{"compound": "Co3Pd", "space_group": "C2/m, No. 12", "method": "EAM (force field)", "lowest optical phonon frequency at Γ (imaginary shown as negative) [1/cm]": 115.8}
{"compound": "cubic silver oxide", "space_group": "Pn-3m, No. 224", "method": "WC", "lowest optical phonon frequency at Γ (imaginary shown as negative) [1/cm]": 40.62}
{"compound": "In2GaAlO6", "space_group": "P-6m2, No. 187", "method": "DFT-PBEsol", "lowest optical phonon frequency at Γ (imaginary shown as negative) [1/cm]": 86.85}
{"compound": "KMgHBr2", "space_group": "Pmmm, No. 47", "system": "in the unit cell of RbMgHBr2", "method": "DFT-PBEsol", "lowest optical phonon frequency at Γ (imaginary shown as negative) [1/cm]": 64.95, "average electronic part of the relative permittivity": 3.333, "n_∞ (orientational average)": 1.826}